Simulation summary

Formula & Symmetry & System & Method & Remark & Result \\
\hline
Cd2GaZr5 & I4/mcm & - & r²SCAN & - & lattice constant a 11.24 Å; cell parameter along the c axis 5.431 Å; crystal density 7.271 g/cc; mean NN distance 2.855 Å; mean nearest-neighbour (NN) distance of cadmium for a coordination number of 10 3.072 Å \\
CoPd2 & I4/mmm & (001) surface, 16.6 Å film & HSE & doubtful: it includes the strain energy of another functional's geometry & surface energy σ 1.15 J m-2 \\
Zn2CdTe3 & Imm2 & - & vdW-DF2 & - & hole eff. mass (directional harmonic avg.) 0.144 m_e \\
SnAg6Sr2(11-20) slab & P-3m1 & 11.9 Å thick film & vdW-DF2 & doubtful: it includes the strain energy of another functional's geometry & surface energy σ 0.43 J m-2 \\
GaAgSc(100) slab & Immm & 6.7 Å thick film & GGA-PBEsol & - & work function φ 4.29 eV \\
CdMgS2(010) slab & Pna2_1 & 12.2 Å thick film & PET-OMAD-S (machine-learned potential) & - & surface energy σ 0.48 J m-2 \\
TiSiC2 & R3m & - & PET-MAD-S 1.6+D3(BJ) (machine-learned potential) & - & E_form -0.27 eV atom⁻¹ \\
Rh8LaMg3 & Cm & neutral Mg_Rh (site 2 of 4), 36-atom cell, chemical potentials of the pure elements & GGA-PBEsol & - & E_f -0.25 eV \\
Al3IrNb2(10-10) slab & P6_3/mmc & 4.5 Å thick film & r²SCAN & - & work function φ 3.77 eV \\
V4Cu3AgO12 & Im-3 & - & HSE & doubtful: a missing or small moment may come from starting with too little spin, or none & density of states N(E) averaged over approximately EF ± 0.4 eV 0.201 states/eV per atom \\
MnSrTeO6 & P312 & neutral O_i, 27-atom cell, chemical potentials of the pure elements & GGA-PBEsol & - & E_f 1.60 eV \\
Mo4W3Ta & P2/m & - & PET-OMat-S (machine-learned potential) & - & bulk modulus B 261 GPa \\